compound & theory & remark & W-O distance in the transition state (breaking bond) [Å] & magnitude of the transition state's imaginary frequency (rigid slab) [cm-1] & net Bader charge on the adsorbate in the transition state [e] & zero-point correction to the forward barrier [eV] \\
\hline
the reaction WO(OH)Cl2* → WOCl2* + OH* on W(110) & rev-vdW-DF2 & further bonds break past the saddle & 2.48 & 132 & -1.65 & 0.01 \\